Relaxed structures from a DFT study of SiH2Cl adsorbed on Si-terminated MnP-type RhSi(011) (axes b < a < c) precovered with 20.2 Rh per nm²

They can include metastable forms and reference structures, such as a clean host or a free molecule. Learned potentials proposed many of the starting structures, and made any amorphous part.

A slab (ClH2Rh80Si49), relaxed in rev-vdW-DF2 with the first 48 atoms held:
132
Lattice="13.2151 0 0 -5.5688 11.9845 0 0 0 25" pbc="T T F"
Si 12.645 1.027 6
Si 5.431 1.414 6
Si 7.949 4.023 6
Si 0.735 4.41 6
Si 3.253 7.019 6
Si 9.255 7.406 6
Si -1.443 10.016 6
Si 4.559 10.403 6
Rh 10.353 0.718 6.726
Rh 1.421 2.201 6.726
Rh 5.657 3.714 6.726
Rh 9.94 5.197 6.726
Rh 0.961 6.71 6.726
Rh 5.244 8.194 6.726
Rh -3.735 9.707 6.726
Rh 0.548 11.19 6.726
Rh 3.475 0.243 6.992
Rh 7.711 1.756 6.992
Rh -1.221 3.239 6.992
Rh 3.015 4.752 6.992
Rh 7.298 6.235 6.992
Rh -1.681 7.748 6.992
Rh 2.602 9.231 6.992
Rh 6.838 10.744 6.992
Si 3.701 2.543 7.718
Si 9.702 2.93 7.718
Si -0.995 5.539 7.718
Si 5.006 5.926 7.718
Si 7.524 8.535 7.718
Si 0.31 8.922 7.718
Si 2.828 11.531 7.718
Si -4.386 11.918 7.718
Si 0.161 2.173 8.795
Si 6.162 2.559 8.795
Si 8.68 5.169 8.795
Si 1.466 5.556 8.795
Si 3.984 8.165 8.795
Si -3.23 8.552 8.795
Si -0.712 11.161 8.795
Si 5.289 11.548 8.795
Rh 6.848 0.35 9.521
Rh 11.084 1.863 9.521
Rh 2.152 3.346 9.521
Rh 6.388 4.859 9.521
Rh -2.544 6.343 9.521
Rh 1.692 7.856 9.521
Rh 5.975 9.339 9.521
Rh -3.004 10.852 9.521
Rh 4.238 1.418 9.773
Rh 8.459 2.929 9.752
Rh -0.482 4.396 9.761
Rh 3.753 5.927 9.762
Rh 8.066 7.406 9.784
Rh -0.938 8.918 9.781
Rh 3.344 10.389 9.759
Rh 7.57 11.92 9.761
Si 9.094 0.723 10.542
Si 1.97 1.067 10.538
Si 4.411 3.74 10.541
Si 5.799 7.057 10.547
Si 8.222 9.738 10.537
Si 1.09 10.063 10.547
Si 10.479 4.062 10.567
Si -0.31 6.72 10.578
Si 0.875 3.333 11.529
Si 6.971 3.776 11.549
Si 4.692 9.318 11.543
Si 5.647 0.377 11.605
Si 11.545 0.726 11.576
Si 9.481 6.338 11.601
Si 2.18 6.707 11.585
Si -2.445 9.748 11.556
Rh 7.657 1.586 12.241
Rh 3.345 0.125 12.26
Rh -1.378 3.067 12.322
Rh 2.904 4.512 12.259
Rh 7.177 6.124 12.305
Rh 2.42 9.022 12.282
Rh 6.711 10.495 12.264
Rh 0.566 0.981 12.41
Rh 4.411 6.996 12.428
Rh -1.725 7.578 12.359
Rh 8.804 8.519 12.435
Rh 4.979 2.552 12.47
Rh 9.198 4.051 12.528
Rh 0.236 5.475 12.487
Rh -0.21 10.096 12.495
Rh 4.014 11.462 12.489
Si 2.979 2.025 13.703
Si 4.871 5.005 13.689
Si 6.775 8.132 13.678
Si -4.564 11.004 13.706
Si -1.674 5.054 13.835
Rh 11.365 0.854 13.942
Rh 1.012 3.148 13.87
Rh 6.859 3.886 13.914
Si 0.115 8.092 13.878
Rh 4.761 9.184 13.923
Rh -2.57 9.901 13.912
Si 2.082 10.851 13.879
Rh 5.865 0.359 14
Si 9.251 1.929 13.961
Rh 9.568 6.287 13.991
Rh 2.033 6.752 13.982
Rh 3.469 0.192 15.141
Rh 3.029 4.567 15.145
Rh 7.161 6.252 15.086
Rh 6.773 10.63 15.115
Rh 0.439 0.871 15.181
Rh -1.366 3.113 15.164
Rh 4.341 6.812 15.206
Rh -1.962 7.876 15.242
Rh 8.573 8.43 15.22
Rh 4.787 2.393 15.282
Rh 9.159 3.959 15.279
Rh 2.487 8.989 15.314
Rh -0.264 10.026 15.302
Rh 4.104 11.202 15.271
Rh 0.385 5.024 15.394
Rh 7.39 2.058 15.574
Rh 2.27 2.334 16.097
Rh 5.501 4.642 16.123
Rh -2.076 5.465 16.149
Rh 6.073 8.41 16.121
Rh -3.953 10.72 16.087
Rh 9.95 1.615 16.195
Rh 0.386 7.44 16.168
Rh 1.753 11.561 16.198
H 9.052 0.098 16.81
H -1.341 7.109 16.801
Si 1.125 9.478 17.173
Cl 1.137 9.433 19.244

A slab (ClH2Rh80Si49), relaxed in rev-vdW-DF2 with the first 48 atoms held:
132
Lattice="13.2151 0 0 -5.5688 11.9845 0 0 0 25" pbc="T T F"
Si 12.645 1.027 6
Si 5.431 1.414 6
Si 7.949 4.023 6
Si 0.735 4.41 6
Si 3.253 7.019 6
Si 9.255 7.406 6
Si -1.443 10.016 6
Si 4.559 10.403 6
Rh 10.353 0.718 6.726
Rh 1.421 2.201 6.726
Rh 5.657 3.714 6.726
Rh 9.94 5.197 6.726
Rh 0.961 6.71 6.726
Rh 5.244 8.194 6.726
Rh -3.735 9.707 6.726
Rh 0.548 11.19 6.726
Rh 3.475 0.243 6.992
Rh 7.711 1.756 6.992
Rh -1.221 3.239 6.992
Rh 3.015 4.752 6.992
Rh 7.298 6.235 6.992
Rh -1.681 7.748 6.992
Rh 2.602 9.231 6.992
Rh 6.838 10.744 6.992
Si 3.701 2.543 7.718
Si 9.702 2.93 7.718
Si -0.995 5.539 7.718
Si 5.006 5.926 7.718
Si 7.524 8.535 7.718
Si 0.31 8.922 7.718
Si 2.828 11.531 7.718
Si -4.386 11.918 7.718
Si 0.161 2.173 8.795
Si 6.162 2.559 8.795
Si 8.68 5.169 8.795
Si 1.466 5.556 8.795
Si 3.984 8.165 8.795
Si -3.23 8.552 8.795
Si -0.712 11.161 8.795
Si 5.289 11.548 8.795
Rh 6.848 0.35 9.521
Rh 11.084 1.863 9.521
Rh 2.152 3.346 9.521
Rh 6.388 4.859 9.521
Rh -2.544 6.343 9.521
Rh 1.692 7.856 9.521
Rh 5.975 9.339 9.521
Rh -3.004 10.852 9.521
Rh 4.226 1.403 9.766
Rh 8.45 2.928 9.771
Rh -0.469 4.406 9.774
Rh 3.756 5.931 9.759
Rh 8.052 7.401 9.765
Rh -0.94 8.921 9.772
Rh 3.357 10.399 9.774
Rh 7.576 11.917 9.77
Si 1.966 1.069 10.546
Si 4.405 3.732 10.528
Si 5.794 7.061 10.536
Si 1.098 10.053 10.549
Si 9.093 0.739 10.554
Si 10.484 4.065 10.552
Si -0.298 6.726 10.553
Si 8.22 9.725 10.551
Si 5.607 0.329 11.562
Si 11.596 0.735 11.567
Si 0.899 3.336 11.575
Si 6.901 3.723 11.563
Si 9.428 6.334 11.561
Si 2.202 6.729 11.565
Si 4.737 9.335 11.564
Si -2.491 9.715 11.563
Rh 2.914 4.525 12.243
Rh 3.317 0.06 12.286
Rh 7.617 1.531 12.3
Rh -1.388 3.068 12.289
Rh 7.136 6.056 12.276
Rh -1.772 7.53 12.295
Rh 2.443 9.057 12.3
Rh 6.753 10.536 12.301
Rh 4.931 2.486 12.446
Rh 4.436 7.025 12.441
Rh 0.619 1.042 12.459
Rh 9.132 4.037 12.461
Rh 0.253 5.508 12.478
Rh 8.759 8.485 12.461
Rh -0.249 10.016 12.463
Rh 4.061 11.485 12.464
Si 2.948 2.037 13.738
Si 4.826 5.002 13.699
Si 0.203 7.997 13.736
Si 9.551 2.06 13.766
Si -1.745 5.006 13.761
Si 6.77 7.997 13.753
Si -4.53 11.018 13.758
Si 2.052 11.016 13.751
Rh 5.673 0.268 13.95
Rh 11.476 0.803 13.947
Rh 6.738 3.788 13.941
Rh 9.535 6.248 13.941
Rh 4.846 9.241 13.94
Rh -2.602 9.772 13.948
Rh 1.031 3.247 13.963
Rh 2.146 6.759 13.966
Rh 3.323 0.151 15.114
Rh 7.648 1.633 15.142
Rh -1.696 7.601 15.133
Rh 0.535 0.855 15.248
Rh 4.789 2.356 15.231
Rh -1.274 3.138 15.184
Rh 2.983 4.594 15.159
Rh 7.212 6.141 15.173
Rh 4.481 6.816 15.196
Rh 8.66 8.325 15.236
Rh 2.541 9.137 15.156
Rh -0.337 9.827 15.224
Rh 6.787 10.632 15.157
Rh 3.954 11.327 15.229
Rh 8.954 3.877 15.283
Rh 0.131 5.322 15.264
Rh 10.104 1.655 16.112
Rh -2.373 5.342 16.111
Rh 0.751 7.622 16.118
Rh 6.216 8.375 16.143
Rh -3.993 10.61 16.149
Rh 1.482 11.347 16.113
Rh 2.343 2.303 16.337
Rh 5.589 4.516 16.341
Si 3.529 4.054 17.327
H 3.202 2.166 17.709
H 5.243 3.985 17.866
Cl 2.835 4.878 19.097

A slab (ClH2Rh80Si49), relaxed in rev-vdW-DF2 with the first 48 atoms held:
132
Lattice="13.2151 0 0 -5.5688 11.9845 0 0 0 25" pbc="T T F"
Si 12.645 1.027 6
Si 5.431 1.414 6
Si 7.949 4.023 6
Si 0.735 4.41 6
Si 3.253 7.019 6
Si 9.255 7.406 6
Si -1.443 10.016 6
Si 4.559 10.403 6
Rh 10.353 0.718 6.726
Rh 1.421 2.201 6.726
Rh 5.657 3.714 6.726
Rh 9.94 5.197 6.726
Rh 0.961 6.71 6.726
Rh 5.244 8.194 6.726
Rh -3.735 9.707 6.726
Rh 0.548 11.19 6.726
Rh 3.475 0.243 6.992
Rh 7.711 1.756 6.992
Rh -1.221 3.239 6.992
Rh 3.015 4.752 6.992
Rh 7.298 6.235 6.992
Rh -1.681 7.748 6.992
Rh 2.602 9.231 6.992
Rh 6.838 10.744 6.992
Si 3.701 2.543 7.718
Si 9.702 2.93 7.718
Si -0.995 5.539 7.718
Si 5.006 5.926 7.718
Si 7.524 8.535 7.718
Si 0.31 8.922 7.718
Si 2.828 11.531 7.718
Si -4.386 11.918 7.718
Si 0.161 2.173 8.795
Si 6.162 2.559 8.795
Si 8.68 5.169 8.795
Si 1.466 5.556 8.795
Si 3.984 8.165 8.795
Si -3.23 8.552 8.795
Si -0.712 11.161 8.795
Si 5.289 11.548 8.795
Rh 6.848 0.35 9.521
Rh 11.084 1.863 9.521
Rh 2.152 3.346 9.521
Rh 6.388 4.859 9.521
Rh -2.544 6.343 9.521
Rh 1.692 7.856 9.521
Rh 5.975 9.339 9.521
Rh -3.004 10.852 9.521
Rh 4.225 1.405 9.769
Rh 8.452 2.926 9.771
Rh -0.465 4.404 9.772
Rh 3.754 5.922 9.772
Rh 8.051 7.4 9.755
Rh -0.941 8.922 9.767
Rh 3.359 10.396 9.771
Rh 7.577 11.922 9.774
Si 4.391 3.731 10.549
Si 10.489 4.062 10.546
Si -0.292 6.731 10.538
Si 5.781 7.067 10.538
Si 8.217 9.73 10.532
Si 1.102 10.055 10.545
Si 9.099 0.732 10.552
Si 1.965 1.068 10.552
Si 5.599 0.327 11.557
Si 11.601 0.744 11.572
Si 0.91 3.333 11.575
Si 6.889 3.704 11.553
Si 9.425 6.316 11.561
Si 2.223 6.732 11.565
Si 4.74 9.329 11.584
Si -2.49 9.72 11.559
Rh 7.137 6.036 12.243
Rh 3.309 0.059 12.294
Rh 7.617 1.523 12.288
Rh -1.377 3.081 12.298
Rh 2.917 4.53 12.296
Rh -1.779 7.513 12.282
Rh 2.451 9.062 12.289
Rh 6.756 10.521 12.301
Rh 9.125 4.026 12.45
Rh 0.257 5.503 12.446
Rh 8.774 8.475 12.415
Rh -0.258 10.009 12.442
Rh 0.619 1.038 12.473
Rh 4.918 2.478 12.453
Rh 4.466 7.025 12.489
Rh 4.084 11.487 12.465
Si 6.753 8.031 13.639
Si 2.908 2.042 13.742
Si -1.771 5.119 13.706
Si 0.172 8 13.731
Si 9.542 2.041 13.759
Si 4.796 4.992 13.8
Si -4.524 11.007 13.76
Si 2.094 11.028 13.752
Rh 5.705 0.237 13.937
Rh 6.759 3.778 13.922
Rh 2.116 6.804 13.946
Rh -2.604 9.748 13.947
Rh 11.477 0.819 13.959
Rh 0.952 3.265 13.978
Rh 9.475 6.263 13.958
Rh 4.849 9.229 14.004
Rh 3.371 0.142 15.131
Rh -1.461 3.25 15.105
Rh 7.089 6.126 15.065
Rh -1.693 7.573 15.12
Rh 0.529 0.874 15.239
Rh 7.651 1.649 15.15
Rh 4.81 2.291 15.229
Rh 9.037 3.881 15.231
Rh 2.89 4.681 15.206
Rh 0.051 5.375 15.232
Rh 8.545 8.404 15.154
Rh 2.501 9.15 15.162
Rh -0.322 9.817 15.213
Rh 6.793 10.658 15.167
Rh 4.35 6.848 15.294
Rh 3.956 11.308 15.271
Rh 10.085 1.625 16.144
Rh 2.356 2.386 16.12
Rh 5.354 4.554 16.15
Rh -3.985 10.639 16.134
Rh 1.462 11.377 16.122
Rh 0.753 7.611 16.158
Rh -2.417 5.412 16.293
Rh 6.135 8.437 16.308
Si 7.177 6.569 17.291
Cl 9.31 6.518 17.942
H 6.667 8.197 17.862
H 6.649 5.849 18.496

A slab (ClH2Rh80Si49), relaxed in rev-vdW-DF2 with the first 48 atoms held:
132
Lattice="13.2151 0 0 -5.5688 11.9845 0 0 0 25" pbc="T T F"
Si 12.645 1.027 6
Si 5.431 1.414 6
Si 7.949 4.023 6
Si 0.735 4.41 6
Si 3.253 7.019 6
Si 9.255 7.406 6
Si -1.443 10.016 6
Si 4.559 10.403 6
Rh 10.353 0.718 6.726
Rh 1.421 2.201 6.726
Rh 5.657 3.714 6.726
Rh 9.94 5.197 6.726
Rh 0.961 6.71 6.726
Rh 5.244 8.194 6.726
Rh -3.735 9.707 6.726
Rh 0.548 11.19 6.726
Rh 3.475 0.243 6.992
Rh 7.711 1.756 6.992
Rh -1.221 3.239 6.992
Rh 3.015 4.752 6.992
Rh 7.298 6.235 6.992
Rh -1.681 7.748 6.992
Rh 2.602 9.231 6.992
Rh 6.838 10.744 6.992
Si 3.701 2.543 7.718
Si 9.702 2.93 7.718
Si -0.995 5.539 7.718
Si 5.006 5.926 7.718
Si 7.524 8.535 7.718
Si 0.31 8.922 7.718
Si 2.828 11.531 7.718
Si -4.386 11.918 7.718
Si 0.161 2.173 8.795
Si 6.162 2.559 8.795
Si 8.68 5.169 8.795
Si 1.466 5.556 8.795
Si 3.984 8.165 8.795
Si -3.23 8.552 8.795
Si -0.712 11.161 8.795
Si 5.289 11.548 8.795
Rh 6.848 0.35 9.521
Rh 11.084 1.863 9.521
Rh 2.152 3.346 9.521
Rh 6.388 4.859 9.521
Rh -2.544 6.343 9.521
Rh 1.692 7.856 9.521
Rh 5.975 9.339 9.521
Rh -3.004 10.852 9.521
Rh 4.231 1.411 9.776
Rh 8.45 2.932 9.768
Rh -0.467 4.407 9.768
Rh 3.756 5.926 9.774
Rh 8.053 7.399 9.775
Rh -0.944 8.923 9.769
Rh 3.353 10.396 9.77
Rh 7.573 11.914 9.756
Si 9.09 0.738 10.538
Si 1.976 1.065 10.527
Si 10.491 4.065 10.536
Si 8.229 9.722 10.543
Si 1.09 10.056 10.548
Si 4.401 3.731 10.557
Si -0.301 6.732 10.552
Si 5.798 7.055 10.552
Si 5.597 0.345 11.569
Si 11.579 0.72 11.567
Si 0.917 3.352 11.558
Si 6.902 3.73 11.571
Si 9.435 6.33 11.57
Si 2.201 6.724 11.56
Si 4.72 9.313 11.557
Si -2.495 9.723 11.582
Rh 3.296 0.074 12.307
Rh 7.612 1.535 12.281
Rh -1.383 3.047 12.269
Rh 2.931 4.547 12.298
Rh 7.145 6.051 12.303
Rh -1.774 7.537 12.293
Rh 2.436 9.058 12.287
Rh 6.729 10.518 12.264
Rh 0.594 1.052 12.4
Rh 9.147 4.023 12.443
Rh 4.061 11.481 12.448
Rh 4.94 2.506 12.486
Rh 0.229 5.498 12.465
Rh 4.444 7.021 12.459
Rh 8.761 8.489 12.47
Rh -0.264 10.037 12.455
Si -4.509 11.025 13.647
Si 9.598 1.98 13.694
Si 4.901 5 13.736
Si 0.149 8.022 13.745
Si 2.061 11.031 13.746
Si 2.958 2.012 13.793
Si -1.755 4.939 13.778
Si 6.765 8.017 13.759
Rh 1.032 3.269 13.928
Rh 2.086 6.797 13.938
Rh 4.836 9.261 13.941
Rh 5.691 0.257 13.958
Rh 11.511 0.754 13.966
Rh 6.845 3.753 13.973
Rh 9.564 6.237 13.951
Rh -2.628 9.787 14.001
Rh 7.763 1.565 15.122
Rh 2.988 4.663 15.142
Rh 7.242 6.125 15.144
Rh 2.497 9.158 15.138
Rh 6.905 10.543 15.076
Rh 3.393 0.153 15.22
Rh 0.623 0.904 15.162
Rh -1.285 3.095 15.203
Rh 9.183 3.763 15.2
Rh 0.131 5.32 15.237
Rh 4.352 6.858 15.215
Rh -1.719 7.629 15.173
Rh 3.92 11.352 15.213
Rh 4.856 2.327 15.263
Rh 8.653 8.295 15.256
Rh -0.35 9.843 15.254
Rh 5.437 4.632 16.109
Rh 0.74 7.61 16.123
Rh 6.188 8.322 16.126
Rh 2.4 2.434 16.153
Rh -2.315 5.367 16.155
Rh 1.451 11.357 16.159
Rh 10.165 1.583 16.302
Rh -3.934 10.55 16.307
Si 0.439 0.314 17.341
H -4.577 10.671 17.841
Cl 11.511 0.288 17.938
H 0.918 1.006 18.578
